Task: estimate the DFT (LDA) result for As substituting for W in W2B (I4/mcm) (1 in 16).
Answer: N(E) within ~0.4 eV of EF 0.508 states/eV per atom

Q: What does DFT (PBEsol) give for neutral cobalt on the palladium site in Sc4Rh2CoPd (R-3m, No. 166) (supercell of 32 atoms)?
A: The N(E) within ~0.4 eV of EF is 0.562 states/eV per atom, the spin polarization around the Fermi energy is 3.56 % and the largest local magnetic moment (spin contribution) is 0.502 μ_B.

Q: What does mBEEF give for LaV6Sn6 (P6/mmm, No. 191)?
A: The N(E) within ~0.4 eV of EF is 0.617 states/eV per atom.

Task: estimate the hybrid DFT (HSE06) result for Sr2CoPdN (P4/mmm).
Answer: N(E) within ~0.4 eV of EF 0.309 states/eV per atom

Q: What does HISS give for zirconium replacing tantalum in ordered TaW0.5Mo0.5P2 (P-6m2, No. 187) (1 out of 8)?
A: The N(E) within ~0.4 eV of EF is 0.324 states/eV per atom.

Q: What does rSCAN give for cadmium replacing magnesium in half-Heusler MgNiSb (F-43m, No. 216) (1 out of 8)?
A: The N(E) within ~0.4 eV of EF is 0.455 states/eV per atom.

Q: What does DFT (PBEsol) give for Sr2Pd3ZnAl4 (P-4m2)?
A: The N(E) within ~0.4 eV of EF is 0.551 states/eV per atom.

Q: What does hybrid DFT (HSE06) give for a substitutional scandium atom in Ta (Im-3m, No. 229) (1 out of 32)?
A: The N(E) within ~0.4 eV of EF is 1.090 states/eV per atom.

Task: estimate the DFT (LDA) result for ordered Hf0.5Zr0.5IrSb (P-42m, No. 111).
Answer: N(E) within ~0.4 eV of EF 0.314 states/eV per atom and energy relative to the composition-weighted average of HfIrSb and ZrIrSb in their P-42m forms -5.567 meV/atom

Task: estimate the SG4 result for Zn substituting for In (site 5 of 5) in In5Al2N3As4 (R3m) (1 in 15).
Answer: N(E) within ~0.4 eV of EF 0.096 states/eV per atom

Q: What does HSE12s give for Sr3Cu2AgZn3 (P-62c, No. 190)?
A: The N(E) within ~0.4 eV of EF is 0.516 states/eV per atom.

Task: estimate the rMS-RPBEl result for indium replacing silicon in Hf3Si2 (P4/mbm, No. 127) (1 out of 12).
Answer: N(E) within ~0.4 eV of EF 0.659 states/eV per atom